DFT results

DFT-r2SCAN run on ordered Sr0.25Ca0.75TiO3 [Pm] finished: average partial charge on strontium by Bader partitioning = 1.61 e, average partial charge on calcium by Bader partitioning = 1.61 e, average partial charge on titanium by Bader partitioning = 2.34 e, average partial charge on oxygen by Bader partitioning = -1.32 e
r2SCAN+rVV10 run on C12H12CdN12 [P-1] finished: average partial charge on cadmium by Bader partitioning = 1.38 e, average partial charge on carbon by Bader partitioning = 1.01 e, average partial charge on nitrogen by Bader partitioning = -1.22 e, average partial charge on hydrogen by Bader partitioning = 0.09 e
DFT-r2SCAN run on La3Pd9PtB2 [P-3m1] finished: average partial charge on lanthanum by Bader partitioning = 1.62 e, average partial charge on palladium by Bader partitioning = -0.46 e, average partial charge on platinum by Bader partitioning = -0.90 e, average partial charge on boron by Bader partitioning = 0.10 e
r2SCAN+U run on FeAlO4 [I41md] finished: average partial charge on iron by Bader partitioning = 2.02 e, average partial charge on aluminum by Bader partitioning = 2.60 e, average partial charge on oxygen by Bader partitioning = -1.16 e
DFT-r2SCAN run on Sc3GeSe2 [Immm] finished: average partial charge on scandium by Bader partitioning = 1.62 e, average partial charge on germanium by Bader partitioning = -1.94 e, average partial charge on selenium by Bader partitioning = -1.46 e
DFT-r2SCAN run on NpCo2B6 [Immm] finished: average partial charge on neptunium by Bader partitioning = 1.58 e, average partial charge on cobalt by Bader partitioning = 0.27 e, average partial charge on boron by Bader partitioning = -0.35 e
DFT-r2SCAN run on CaAgZnSn2 [I-4m2] finished: average partial charge on calcium by Bader partitioning = 1.43 e, average partial charge on silver by Bader partitioning = -0.40 e, average partial charge on zinc by Bader partitioning = 0.07 e, average partial charge on tin by Bader partitioning = -0.55 e
r2SCAN+rVV10 run on Ba2Ca2P2Se [I4/mmm] finished: average partial charge on barium by Bader partitioning = 1.33 e, average partial charge on calcium by Bader partitioning = 1.43 e, average partial charge on phosphorus by Bader partitioning = -2.02 e, average partial charge on selenium by Bader partitioning = -1.48 e
DFT-r2SCAN run on Hf3Zr2Sb2 [C2/m] finished: average partial charge on hafnium by Bader partitioning = 0.54 e, average partial charge on zirconium by Bader partitioning = 0.87 e, average partial charge on antimony by Bader partitioning = -1.67 e
r2SCAN+rVV10 run on GaPBr [R-3m] finished: average partial charge on gallium by Bader partitioning = 1.06 e, average partial charge on phosphorus by Bader partitioning = -0.61 e, average partial charge on bromine by Bader partitioning = -0.45 e
r2SCAN+rVV10 run on C36H26Br2N2O8 [P-1] finished: average partial charge on carbon by Bader partitioning = 0.23 e, average partial charge on hydrogen by Bader partitioning = 0.18 e, average partial charge on oxygen by Bader partitioning = -1.25 e, average partial charge on nitrogen by Bader partitioning = -1.38 e, average partial charge on bromine by Bader partitioning = -0.09 e
DFT-r2SCAN run on Zr2Ta3Fe [P63/mmc] finished: average partial charge on zirconium by Bader partitioning = 1.20 e, average partial charge on tantalum by Bader partitioning = -0.38 e, average partial charge on iron by Bader partitioning = -1.26 e